Computed values

With PBEsol, we obtain for Fe3Ni4Pd (Cmmm) a ρ of 9.346 g/cm³, a ⟨d_NN⟩ of 2.476 Å, an a-axis length of 7.144 Å, a b lattice parameter of 7.178 Å, a lattice constant c of 3.525 Å and a mean separation ⟨d⟩ between palladium and its 12 closest neighbors of 2.547 Å.
Calculations on a neutral Nb vacancy (site 3 of 3) in Nb10Si6C (P-31m) (34-atom cell) with r²SCAN yield an electronic density of states near the Fermi level (within about 0.4 eV) of 0.442 states/eV per atom.
Calculations on the (110) surface of GaRhFeRu (F-43m) (slab thickness = 4.2 Å) with WC yield a work function Φ of 4.70 eV.
Calculations on a K(Sr) center in ZnCa2SrN (Pmmm) (1 of 6 replaced) with PBEsol yield a substitution energy E_sub of 1.43 eV.
Calculations on a neutral Vac(Al) center (site 2 of 3) in Al3GaN4 (P-1) (calculated in a cell of 32 atoms) with r²SCAN yield a total spin moment per cell of 3.002 μB and a largest atomic spin magnetic moment of 0.350 μB.
Calculations on a neutral Vac(Ir) center in IrRuLa2P2O2 (P-4m2) (32-atom supercell, elemental reference states) with HSE06 (remark: doubtful: it includes the strain energy of another functional's geometry) yield an energy of formation of 2.34 eV.
With BLYP, we obtain for V3HfC4 (R-3m) an electronic density of states near the Fermi level (within about 0.2 eV) of 0.500 states/eV per atom.
With PBEsol, we obtain for a neutral Rh-on-Ti antisite (next to 7 Rh and 1 Ti) in Ti4Rh3 (R-3) (28-atom cell, Rh-rich) an energy of formation of -0.98 eV.